At the r2SCAN+U level, cesium mercury nickel fluoride (Cs3Hg2NiF9) in P-3m1 shows an electron effective mass m* of 0.45 m_0. At the r2SCAN+rVV10 level, K2NdTbSe4 in P2/m shows an electron effective mass m* of 0.56 m_0. According to DFT-r2SCAN, rubidium calcium bismuth oxide (Rb3Ca2BiO6) in C2/m has an electron effective mass m* of 0.60 m_0. According to DFT-r2SCAN, indium titanium oxide (In2TiO5) in Cmcm has an electron effective mass m* of 1.00 m_0. According to r2SCAN+rVV10, Rb2LiCaCl5 in Cmc21 has an electron effective mass m* of 1.10 m_0. According to r2SCAN+U, MgNiO2 in I41/amd has an electron effective mass m* of 2.30 m_0. According to DFT-r2SCAN, Pb2(PO4)I in P21/c has an electron effective mass m* of 0.56 m_0. At the DFT-r2SCAN level, silver tantalum molybdenum oxide (AgTaMoO6) in P-31c shows an electron effective mass m* of 1.90 m_0. At the DFT-r2SCAN level, Na2Zn(SeO4)2·2H2O in P-1 shows an electron effective mass m* of 0.51 m_0. At the r2SCAN+rVV10 level, C12H8AgF3N2O4S in P-1 shows an electron effective mass m* of 9.10 m_0. According to r2SCAN+rVV10, CsLiHg2Br6 in R-3 has an electron effective mass m* of 0.54 m_0. According to r2SCAN+rVV10, sodium indium chloride (Na2InCl5) in Cmcm has an electron effective mass m* of 0.68 m_0. At the r2SCAN+rVV10 level, potassium platinum bromide (K2PtBr4) in P4/mmm shows an electron effective mass m* of 0.70 m_0. At the DFT-r2SCAN level, CmHPo in P-6m2 shows an electron effective mass m* of 0.56 m_0. According to r2SCAN+rVV10, C17H20Br2O in P21 has an electron effective mass m* of 42.00 m_0. According to r2SCAN+rVV10, Sn2SF2 in C2/m has an electron effective mass m* of 0.54 m_0.